Simulation summary

Q: What does PBEsol on rescaled r2SCAN geometries give for S bound to the Mo vacancy in MoSi₂ (moly disilicide) (I4/mmm, #139) (nearest neighbors of S: 5 Si) (remark: not checked against measurements)?
A: The binding energy of interstitial sulfur to the vacancy excluding ZPE (positive for attraction) is 4.78 eV and the Eb(S–vacancy) for interstitial S (positive = bound, incl. r²SCAN ZPE) is 4.80 eV.

Task: estimate the r2SCAN+rVV10 on rescaled r2SCAN geometries result for S bound to a monovacancy in Al (aluminium) (Fm3̄m, #225) (nearest neighbors of S: 9 Al) (remark: not checked against measurements).
Answer: binding energy of interstitial sulfur to the vacancy excluding ZPE (positive for attraction) 2.14 eV and Eb(S–vacancy) for interstitial S (positive = bound, incl. r²SCAN ZPE) 2.18 eV

Task: estimate the r2SCAN+rVV10 on rescaled r2SCAN geometries result for S bound to the Mo vacancy in Mo₃Si (trimolybdenum silicide) (Pm3̄n, #223) (sulfur with 6 Mo and 3 Si in its coordination shell) (remark: not checked against measurements).
Answer: binding energy of interstitial sulfur to the vacancy excluding ZPE (positive for attraction) 5.92 eV and Eb(S–vacancy) for interstitial S (positive = bound, incl. r²SCAN ZPE) 5.95 eV

Q: What does r²SCAN give for S bound to the Al vacancy in TiAlN₂ (I4₁/amd, #141) (2 N adjacent to S, one Ti atom relocated from its regular position to one of the Al sites) (remark: not checked against measurements; the small cell strains the interstitial, raising its energy; the lone vacancy reconstructs, with one Ti atom moved from its own site to a site of Al)?
A: The binding energy of interstitial sulfur to the vacancy excluding ZPE (positive for attraction) is 1.10 eV and the interstitial S–vacancy binding energy including zero-point energy (positive = attractive) is 1.11 eV.